Crystal & Method & Minimum interfacial distance [Å] & Interface dipole Δ [eV] \\
\hline
cubic CoS₂ (100)/orthorhombic AlInN₂ (100) [wurtzite (11-20)] junction & r²SCAN+rVV10 & 2.12 & 0.29 \\
cubic TiW (110) [bcc (110)]/cubic La₂Hf₂O₇ (110) junction & r²SCAN+rVV10 & 1.92 & 1.83 \\
P6/mmm YSi2(10-10) on Ia-3 In2O3(110) & r²SCAN+rVV10 & 1.61 & 0.48 \\
hexagonal Zr (101̄0)/hexagonal MnTe (101̄2) junction & r²SCAN+rVV10 & 2.71 & -0.34 \\
orthorhombic ZrSi₂ (001)/cubic Mg₂Si (111) junction & r²SCAN+rVV10 & 2.55 & 1.23 \\
hexagonal ZrTe (101̄0)/cubic ZrCoBi (100) junction & r²SCAN+rVV10 & 2.49 & 1.08 \\
cubic NiAl (110)/cubic Mg₂Sn (111) junction & r²SCAN+rVV10 & 2.51 & 1.88 \\
cubic CuS₂ (110)/cubic ScPdSb (110) junction & r²SCAN+rVV10 & 2.41 & 1.24 \\